Formula & Theory & Remark & Volumetric mass density of the gate dielectric [g/cm^3] & Optical dielectric constant of the insulator \\
\hline
amorphous Sc$_{2}$Sn$_{2}$O$_{7}$/4H-SiC interface & r2SCAN & a learned potential made the glass & 4.87 & 3.88 \\
amorphous Al$_{0.6}$Zr$_{0.4}$O$_{1.7}$/GaN interface & r2SCAN & a learned potential made the glass & 4.01 & 3.43 \\
amorphous SrO/4H-SiC interface & r2SCAN & a learned potential made the glass & 4.12 & 3.25 \\
amorphous Mg$_{x}$Be$_{1-x}$O (x = 0.7)/GaN interface & r2SCAN & a learned potential made the glass & 2.77 & 2.80 \\
amorphous Sc0.6Ga0.4O1.5 on 4H-SiC & r2SCAN & a learned potential made the glass & 4.08 & 3.76 \\
amorphous Al$_{2}$Ba$_{2}$O$_{5}$/GaN interface & r2SCAN & a learned potential made the glass & 4.29 & 2.97 \\
amorphous Si0.9Hf0.1O2 on GaN & r2SCAN & a learned potential made the glass & 2.78 & 2.25 \\
amorphous AlScO3 on GaN & r2SCAN & a learned potential made the glass & 3.22 & 3.32 \\